Computed values

Task: estimate the PBEsol+D3(BJ) result for ordered In0.5Al0.5P0.5As0.5 (Pmm2) (uniaxial strain ε = -2% along [100]).
Answer: harmonic mean of the directional hole effective masses 0.178 m0

Task: estimate the DFT-PBE result for CdZn2Te3 (P3m1) (+2% uniaxial strain along [1-100]).
Answer: harmonic mean of the directional hole effective masses 0.169 m0, energy difference ΔE with respect to the unstrained lattice 1.918 meV per atom and tension-positive uniaxial stress 0.979 GPa

Task: estimate the r2SCAN+D3(BJ) result for aluminum fluoride (AlF3) (Pm-3m) (-2% (001) biaxial strain) (remark: doubtful).
Answer: harmonic mean of the directional hole effective masses 2.246 m0

Q: What does DFT-PBE give for ordered AlP0.5As0.5 (R3m) (-1% (0001) biaxial strain)?
A: The harmonic mean of the directional hole effective masses is 0.312 m0, the energy difference ΔE with respect to the unstrained lattice is 2.304 meV per atom and the half-trace of the in-plane stress tensor (compression negative) is -1.686 GPa.